ZrIrPdGa intermetallic (I-4m2) / DFT-r2SCAN / absolute value of eQV_zz/h at the iridium nucleus: 250 MHz / highest Ir NQR frequency: 125 MHz / electric field gradient Vzz at Pd: -0.73 ×10²¹ V/m² / absolute value of eQV_zz/h at the palladium nucleus: 11.6 MHz / highest Pd NQR frequency: 3.48 MHz
barium palladium gold germanide (Ba2Pd6AuGe) (C2/m) / DFT-r2SCAN / absolute value of eQV_zz/h at the gold nucleus: 495 MHz / highest Au NQR frequency: 250 MHz
GeIrS3 (P21/m) / r2SCAN+rVV10 / absolute value of eQV_zz/h at the iridium nucleus: 185 MHz / highest Ir NQR frequency: 98.4 MHz
SrIrPdIn2 intermetallic (P4/nmm) / DFT-r2SCAN / absolute value of eQV_zz/h at the iridium nucleus: 164 MHz / highest Ir NQR frequency: 82.1 MHz
Ba7Au2In2 intermetallic (Cmmm) / DFT-r2SCAN / absolute value of eQV_zz/h at the indium nucleus: 149 MHz / highest In NQR frequency: 24.1 MHz
TiHg (P4/mmm) / DFT-r2SCAN / absolute value of eQV_zz/h at the mercury nucleus: 233 MHz / highest Hg NQR frequency: 116 MHz
NiAuSn4 intermetallic (P21/c) / DFT-r2SCAN / absolute value of eQV_zz/h at the gold nucleus: 299 MHz / highest Au NQR frequency: 153 MHz
Sc4NS (C2/m) / DFT-r2SCAN / absolute value of eQV_zz/h at the sulfur nucleus: 3.10 MHz / highest S NQR frequency: 1.73 MHz